Calculations on Co1 Ga3 Ni2 in P4/mmm, no. 123 with OFR2 yield a density of states within about 0.2 eV of the Fermi level of 0.517 states/eV per atom.